Simulation summary

## AlAs (110), t_film = 10.1 Å
DFT (PBEsol) results
γ_surf: 0.81 J/m²

## InCa2 (010) (Pnma), t_film = 5.3 Å
DFT (r2SCAN) results
remark: doubtful: it includes the strain energy of another functional's geometry
γ_surf: 0.58 J/m²